{"compound": "NiSi", "space_group": "Pnma", "system": "free-standing 1.17 nm thick (010) film, 7 atomic layers, with 3.5 N atoms/nm² adsorbed in an ordered layer on the top face", "method": "r²SCAN", "remark": "not checked against measurements", "adsorption energy per N atom (against ½ N2, negative if bound, without zero-point energy) [eV]": -1.14}
{"compound": "nickel disilicide (NiSi₂)", "space_group": "Fm3̄m, no. 225", "system": "freestanding 0.62 nm thick membrane with (111) surface orientation, made, 6 atomic layers, both faces Si-terminated and cut 0.78 Å above the next Ni layer, with 8 N atoms/nm² adsorbed in an ordered layer on the top face", "method": "r²SCAN", "remark": "not checked against measurements; the adsorbed layer is unstable against desorbing as molecules", "adsorption energy per N atom (against ½ N2, negative if bound, without zero-point energy) [eV]": 1.33}
{"compound": "cobalt disilicide (CoSi₂)", "space_group": "Fm3̄m, no. 225", "system": "freestanding 3.07 nm thick membrane with (111) surface orientation, made, 30 atomic layers, both faces Si-terminated and cut 0.77 Å above the next Co layer, with 8.2 N atoms/nm² adsorbed in an ordered layer on the top face", "method": "PBEsol on rescaled r2SCAN geometries", "remark": "not checked against measurements", "adsorption energy per N atom (against ½ N2, negative if bound, without zero-point energy) [eV]": 1.02}
{"compound": "aluminium (Al)", "space_group": "Fm3̄m, no. 225", "system": "freestanding 1.15 nm thick membrane with (111) surface orientation, made, 5 atomic layers, with 7.3 N atoms/nm² adsorbed in an ordered layer on the top face", "method": "RPBE on rescaled r2SCAN geometries", "remark": "not checked against measurements", "adsorption energy per N atom (against ½ N2, negative if bound, without zero-point energy) [eV]": -0.92}
{"compound": "MoP", "space_group": "P-6m2", "system": "free-standing 1.11 nm thick (0001) film, 7 atomic layers, both faces Mo-terminated, with 5.5 N atoms/nm² adsorbed in an ordered layer on the top face", "method": "r²SCAN", "remark": "not checked against measurements", "adsorption energy per N atom (against ½ N2, negative if bound, without zero-point energy) [eV]": -2.04}
{"compound": "molybdenum (Mo)", "space_group": "Im3̄m, no. 229", "system": "freestanding 1.12 nm thick membrane with (110) surface orientation, made, 5 atomic layers, with 7.1 N atoms/nm² adsorbed in an ordered layer on the top face", "method": "r²SCAN", "remark": "not checked against measurements", "adsorption energy per N atom (against ½ N2, negative if bound, without zero-point energy) [eV]": -1.65}
{"compound": "scandium trialuminide (Al₃Sc)", "space_group": "Pm3̄m, no. 221", "system": "freestanding 0.71 nm thick membrane with (111) surface orientation, made, 3 atomic layers, with 3.5 N atoms/nm² adsorbed in an ordered layer on the top face", "method": "r²SCAN", "remark": "not checked against measurements", "adsorption energy per N atom (against ½ N2, negative if bound, without zero-point energy) [eV]": -1.39}
{"compound": "tungsten silicide (WSi₂)", "space_group": "I4/mmm, no. 139", "system": "freestanding 0.68 nm thick membrane with (110) surface orientation, made, 3 atomic layers, with 5.6 N atoms/nm² adsorbed in an ordered layer on the top face", "method": "r²SCAN", "remark": "not checked against measurements", "adsorption energy per N atom (against ½ N2, negative if bound, without zero-point energy) [eV]": -0.48}
{"compound": "metallic rhodium (Rh)", "space_group": "Fm3̄m, no. 225", "system": "freestanding 0.76 nm thick membrane with (100) surface orientation, made, 4 atomic layers, with 6.9 N atoms/nm² adsorbed in an ordered layer on the top face", "method": "RPBE on rescaled r2SCAN geometries", "remark": "not checked against measurements", "adsorption energy per N atom (against ½ N2, negative if bound, without zero-point energy) [eV]": -0.30}
{"compound": "iridium (Ir)", "space_group": "Fm3̄m, no. 225", "system": "freestanding 1.09 nm thick membrane with (110) surface orientation, made, 8 atomic layers, with 9.5 N atoms/nm² adsorbed in an ordered layer on the top face", "method": "RPBE on rescaled r2SCAN geometries", "remark": "not checked against measurements", "adsorption energy per N atom (against ½ N2, negative if bound, without zero-point energy) [eV]": 0.92}
{"compound": "titanium disilicide (TiSi₂)", "space_group": "Fddd, no. 70", "system": "freestanding 1.07 nm thick membrane with (001) surface orientation, made, with a the shortest axis and c the longest, 5 atomic layers, with 5.1 N atoms/nm² adsorbed in an ordered layer on the top face", "method": "r²SCAN", "remark": "not checked against measurements; for the clean film: magnetic here, unlike the bulk, perhaps spuriously", "adsorption energy per N atom (against ½ N2, negative if bound, without zero-point energy) [eV]": -1.55}
{"compound": "copper (Cu)", "space_group": "Fm3̄m, no. 225", "system": "freestanding 0.76 nm thick membrane with (110) surface orientation, made, 6 atomic layers, with 5.5 N atoms/nm² adsorbed in an ordered layer on the top face", "method": "PBEsol on rescaled r2SCAN geometries", "remark": "not checked against measurements", "adsorption energy per N atom (against ½ N2, negative if bound, without zero-point energy) [eV]": 0.86}
{"compound": "niobium monoarsenide (NbAs)", "space_group": "I4₁md, no. 109", "system": "freestanding 1.77 nm thick membrane with (001) surface orientation, made, 12 atomic layers, unlike faces with the top one Nb-terminated, with 8.3 N atoms/nm² adsorbed in an ordered layer on the top face", "method": "RPBE on rescaled r2SCAN geometries", "remark": "not checked against measurements", "adsorption energy per N atom (against ½ N2, negative if bound, without zero-point energy) [eV]": -0.43}
{"compound": "Ru", "space_group": "P63/mmc", "system": "free-standing 0.64 nm thick (0001) film, 3 atomic layers, with 7.9 N atoms/nm² adsorbed in an ordered layer on the top face", "method": "r²SCAN", "remark": "not checked against measurements", "adsorption energy per N atom (against ½ N2, negative if bound, without zero-point energy) [eV]": -0.43}
{"compound": "ruthenium monoaluminide (RuAl)", "space_group": "Pm3̄m, no. 221", "system": "freestanding 2.95 nm thick membrane with (110) surface orientation, made, 14 atomic layers, with 7.9 N atoms/nm² adsorbed in an ordered layer on the top face", "method": "r²SCAN", "remark": "not checked against measurements; magnetic here, unlike the bulk, perhaps spuriously", "adsorption energy per N atom (against ½ N2, negative if bound, without zero-point energy) [eV]": -0.17}
{"compound": "moly disilicide (MoSi₂)", "space_group": "I4/mmm, no. 139", "system": "freestanding 0.78 nm thick membrane with (001) surface orientation, made, 6 atomic layers, both faces Si-terminated and cut 1.29 Å above the next Mo layer, with 9.7 N atoms/nm² adsorbed in an ordered layer on the top face", "method": "RPBE on rescaled r2SCAN geometries", "remark": "not checked against measurements", "adsorption energy per N atom (against ½ N2, negative if bound, without zero-point energy) [eV]": -0.15}
{"compound": "NiAl", "space_group": "Pm-3m", "system": "free-standing 0.74 nm thick (111) film, 9 atomic layers, both faces Al-terminated, with 7.1 N atoms/nm² adsorbed in an ordered layer on the top face", "method": "PBEsol on rescaled r2SCAN geometries", "remark": "not checked against measurements", "adsorption energy per N atom (against ½ N2, negative if bound, without zero-point energy) [eV]": -0.38}
{"compound": "tantalum metal (Ta)", "space_group": "Im3̄m, no. 229", "system": "freestanding 0.7 nm thick membrane with (110) surface orientation, made, 3 atomic layers, with 6.5 N atoms/nm² adsorbed in an ordered layer on the top face", "method": "PBEsol on rescaled r2SCAN geometries", "remark": "not checked against measurements", "adsorption energy per N atom (against ½ N2, negative if bound, without zero-point energy) [eV]": -2.32}